PBE+D3(BJ) run on Mo3ReS6Se2 in P3m1 finished: N(E) within ~0.4 eV of EF = 0.249 states/eV per atom